Calculated properties

crystal & symmetry & method & result \\
\hline
K2ClBr & R-3m & r²SCAN+rVV10 & volume 32.6 Å³ per atom \\
Sc4InN5 & I4/mmm & SevenNet-l3i5+D3(BJ) (machine-learned potential) & volume 11.5 Å³ per atom \\
W2NbTa2C5 & R-3m & DFT-PBE & density of states within about 0.2 eV of the Fermi level 0.324 states/eV per atom \\
SrK3 & Pm-3m & optB88-vdW & density of states within about 0.2 eV of the Fermi level 1.019 states/eV per atom; mean Fermi velocity 5.248 10⁵ m/s \\